We ran DFT (r2SCAN) on BaTb2O4 (space group P21/m) and found that its bulk modulus is 122 GPa.
We ran DFT (r2SCAN) on Rh2Te3 (space group R-3c) and found that its bulk modulus is 105 GPa.
When NaGaGeSe4 (space group I-4) is calculated with r²SCAN+rVV10, the bulk modulus is 24 GPa.
We ran r²SCAN+U on Ga3CrO6 (space group P-4m2) and found that its bulk modulus is 185 GPa.
We ran DFT (r2SCAN) on RaIrAl4 (space group Pmma) and found that its bulk modulus is 60 GPa.
When KCu3O4 (space group Pm-3n) is calculated with r²SCAN+U+rVV10, the bulk modulus is 150 GPa.
We ran DFT (r2SCAN) on MgTlAs (space group P2_1/m) and found that its bulk modulus is 36 GPa.
When Ir6Zn (space group I4/mmm) is calculated with DFT (r2SCAN), the bulk modulus is 313 GPa.
We ran r²SCAN+rVV10 on W13Mo3S31 (space group R3m) and found that its bulk modulus is 58 GPa.
We ran DFT (r2SCAN) on NaLi5Ga8Sb2Te12 (space group P1) and found that its bulk modulus is 33 GPa.
When Y2NiAl8 (space group P4/mmm) is calculated with DFT (r2SCAN), the bulk modulus is 91 GPa.
When BeRe3N6 (space group Cmc2_1) is calculated with DFT (r2SCAN), the bulk modulus is 188 GPa.
When topaz (Al2SiO4F2) is calculated with DFT (r2SCAN), the bulk modulus is 165 GPa. In experiments on it, the bulk modulus is 170.1 GPa (topaz, single crystal, 293 K, Reuss value from single-crystal elastic constants).
We ran DFT (r2SCAN) on monoclinic copper germanium sulfide and found that its bulk modulus is 82 GPa.
When Hf3BN2 (space group Immm) is calculated with DFT (r2SCAN), the bulk modulus is 241 GPa.
We ran r²SCAN+rVV10 on Na6Bi2O (space group C2/m) and found that its bulk modulus is 22 GPa.
When BaCuSi (space group P6_3/mmc) is calculated with r²SCAN+rVV10, the bulk modulus is 56 GPa.
When HfTi5N4 (space group C2/m) is calculated with DFT (r2SCAN), the bulk modulus is 216 GPa.
We ran DFT (r2SCAN) on KSrSc6Au8Ge8 (space group P31m) and found that its bulk modulus is 81 GPa.
We ran DFT (r2SCAN) on ScHf4N5 (space group R-3m) and found that its bulk modulus is 267 GPa.
When Pb7InTe8 (space group Fm-3m) is calculated with r²SCAN+rVV10, the bulk modulus is 45 GPa.
When Ag2MgSnO4 (space group C2/c) is calculated with r²SCAN+rVV10, the bulk modulus is 129 GPa.
When Nb5Pb2Te2 (space group Cmmm) is calculated with r²SCAN+rVV10, the bulk modulus is 62 GPa.
When Mg2Zr5O12 (space group P-1) is calculated with DFT (r2SCAN), the bulk modulus is 188 GPa.